{"compound": "WS2/In2Se3-oct vdW heterojunction", "method": "HSE06 with r2SCAN's spin-orbit shift", "computed band gap of In2Se3-oct [eV]": 1.50, "computed band gap of WS2 [eV]": 2.04}